DFT results

When cubic Re₃Si in Pm3̄n is calculated with HISS (remark: without LO-TO splitting), the highest Γ-point phonon frequency is 315 cm^-1.
We ran DFT (r2SCAN) on enargite Cu₃AsS₄ (biaxial ε∥ = -0.5%, (100) plane) (remark: without LO-TO splitting) and found that its highest Γ-point phonon frequency is 352 cm^-1.